Calculated properties

Q: What does DFT-HSE06 give for Nb6CoRh (space group P-4m2) (2 + 2 superlattice)?
A: The density of states within about 0.4 eV of the Fermi level is 0.574 states/eV per atom.

Q: What does SevenNet-0 (machine-learned potential) give for CoNiCuAl3 (space group Pmmm) (1 + 1 superlattice)?
A: The formation energy is -0.5 eV per atom.

Q: What does DFT-r2SCAN give for CaUSi4 (space group Pmma) (2 + 2 superlattice) (remark: not the ground state; doubtful: it relaxed to a cell whose proportions differ from the given one's by over 8%)?
A: The volume is 20 Å³ per atom.

Task: estimate the HSE03 result for Sr4Hg3Ga (space group Pmm2).
Answer: density of states within about 0.4 eV of the Fermi level 0.741 states/eV per atom